Calculated properties

* RbAg2TeCl8 (space group P-1): r2SCAN+rVV10 net magnetic moment μ 0.00 μ_B/atom
* Zr3Ti3SiAs2 (space group P-62m): DFT-r2SCAN (remark: metallic, and in good metals electrons carry most of the heat) bulk-to-shear modulus ratio 1.62, longitudinal sound velocity 6.54 km/s, speed of sound (transverse waves) 3.81 km/s, average sound velocity 4.22 km/s, Debye temperature 483 K, minimum phonon thermal conductivity 1.2 W/(m·K)
* Sr2Au2Ga (space group C2/c): DFT-r2SCAN volume per atom 25.9 Å^3/atom
* monoclinic Pd<sub>3</sub>NiZr<sub>2</sub>HfAs<sub>4</sub> (space group Pm): DFT-r2SCAN shortest Ni–As distance 2.42 Å, shortest Pd–As distance 2.49 Å, shortest Zr–As distance 2.61 Å, shortest Hf–As distance 2.72 Å
* Ni8Al2Si (space group C2/m): DFT-r2SCAN shortest Ni–Si distance 2.34 Å, shortest Ni–Al distance 2.39 Å, Ni–Ni nearest-neighbor distance 2.42 Å
* triclinic MgV<sub>4</sub>O<sub>20</sub>P<sub>4</sub> (space group P1): r2SCAN+U hole effective mass along the a axis 2.5 m0
* NiPdO3 (space group R-3): r2SCAN+U EFG V<sub>zz</sub> (Ni) 0.196 ×10²¹ V/m², nickel electric field gradient (EFG) asymmetry parameter 0.00, Ni quadrupolar coupling constant C<sub>Q</sub> (absolute value) 0.768 MHz, maximum nickel nuclear quadrupole resonance (NQR) frequency 0.384 MHz, EFG V<sub>zz</sub> (O) -11.2 ×10²¹ V/m², oxygen electric field gradient (EFG) asymmetry parameter 0.18
* orthorhombic Al<sub>2</sub>In<sub>2</sub>Sr<sub>3</sub> (space group Immm): DFT-r2SCAN unscreened plasma energy of the conduction electrons 2.79 eV, lowest bare plasma energy over all polarisations 1.59 eV, lowest plasmon excitation energy 10.75 eV, plasmonic figure of merit −ε′/ε″ at 633 nm 0.24, α<sub>s</sub> (opaque sample) 49 %, visible light transmittance of a 10 nm film 34 %
* rhombohedral Zn<sub>2</sub>Cu<sub>7</sub>Mg<sub>3</sub> (space group R-3m): DFT-r2SCAN formation energy from the elements -0.10 eV per atom
* cubic AgRhCa<sub>2</sub> (space group Fm-3m): DFT-r2SCAN CIELAB lightness 85, a* (CIELAB colour) -4, CIELAB b* 4, CIELAB chroma 6
* KPdHfF7 (space group Pnna): DFT-r2SCAN Pd spin moment magnitude (with SOC) 1.43 Bohr magnetons
* VCrNiIr (space group Pmmm): DFT-r2SCAN Curie point 611 K, mean-field ordering temperature 879 K, Weiss constant θ -429 K, magnon energy bandwidth 518 meV
* K4(H3PO4)(HSO4)2(SO4) (space group P1): DFT-r2SCAN K 3p PDOS per atom integrated over occupied states 6.0, VBM-referenced center of mass of the occupied K 3p partial DOS -10.77 eV, H 1s PDOS per atom integrated over occupied states 0.4, VBM-referenced center of mass of the occupied H 1s partial DOS -8.22 eV, P 3p PDOS per atom integrated over occupied states 1.1, VBM-referenced center of mass of the occupied P 3p partial DOS -6.02 eV
* hexagonal SnZnNd (space group P6<sub>3</sub>/mmc): DFT-r2SCAN Sn 5p PDOS per atom integrated over occupied states 3.4, mean energy of the filled tin 5p states measured from the Fermi level -2.38 eV
* tetragonal Ca<sub>2</sub>P (space group I4/mmm): r2SCAN+rVV10 mean Bader atomic volume of calcium 15.6 Å3, mean Bader atomic volume of phosphorus 41.0 Å3
* bixbyite-type thallium sesquioxide: DFT-r2SCAN ε″ (interband, 3 eV) 3.1, ε″ (interband, 5 eV) 3.6